Calculated properties

* atomic H adsorbed on Rh(211) precovered with 1.7 (MeCp) per nm², 1.78 nm² cell: rev-vdW-DF2 (remark: this method missed its lab check on clean surfaces; the layer has a lower arrangement that the search missed) E_form (ref. H2(g)) -0.61 eV
* C2H5* on Si-terminated HfSi(210) (cell axes b < c < a): RPBE//rev-vdW-DF2 (remark: the same calculation in rev-vdW-DF2 missed its lab check) E_form using CH4 gas and H2 gas as references 1.84 eV
* chlorine-on-oxygen substitutional defect in InGaZnO4 (amorphous, 270 K/ps cooling), O position, pre-defect bond distances (Å): 1.84 (Ga), 2.05 (Zn), 2.14 (In), 2.18 (Zn), EC − EF = 0, ref. ½Cl2 and ½O2: HSE06 (relaxed in HSE06) (remark: a learned potential made the glass; not checked against measurements; one site in one model; includes a lasting rearrangement of the glass) energy of formation for charge state +1 2.19 eV
* SiH2F on the Co/Si-terminated (110) surface of CoSi2: optB88-vdW//rev-vdW-DF2 (remark: the same calculation in rev-vdW-DF2 missed its lab check) E_f [HF(g)/SiH4(g)/H2(g) reference] -2.13 eV
* H_i near the a-La2O3/a-HfO2 interface, 5.2 Å inside a-HfO2 from interface 1, coordinated by 1 O (q = +1) or 3 Hf (q = -1), EF = EV of a-La2O3, H2 molecule reference: HISS (remark: one site in one model; the H stays a proton, with its electrons on the stack's own atoms; not checked against measurements) formation energy for a defect charge of 0 2.68 eV
* interstitial H near the interface of Hf0.5Zr0.5O2/SiO2 on Si(001), 0.7 Å into the amorphous SiO2 from interface 2, the first interface of SiO2 with Hf0.5Zr0.5O2, bonded to 1 O at charge +1, bonded to 1 Hf at charge -1, Fermi level at the VBM of Si, against H2 molecules: r2SCAN (remark: one site in one model; the H stays a proton, with its electrons on the stack's own atoms; not checked against measurements) formation energy for a defect charge of 0 2.09 eV
* interstitial O near the HfO2/GaN(0001) interface, 1.0 Å into the amorphous HfO2 from interface 1, the Ga face, (0001), of GaN against HfO2, bonded to 2 Ga + 1 N at charge +2, bonded to 1 Ga + 2 Hf at charge -2, Fermi level at the VBM of GaN, against O2 molecules: r2SCAN (remark: one site in one model; includes a wider rearrangement of the stack; the defect moves or rebonds away from this site; not converged with the cell's size; not checked against measurements) formation energy for a defect charge of -2 1.29 eV
* NH2 adsorbed on the Mo(321) surface with 1.8 preadsorbed acetylacetonate ligands per nm², 1.67 nm² cell, acac: acetylacetonate: RPBE//rev-vdW-DF2 (remark: the same calculation in rev-vdW-DF2 missed its lab check on clean surfaces; the layer has a lower arrangement that the search missed) E_form using NH3 gas and H2 gas as references -1.12 eV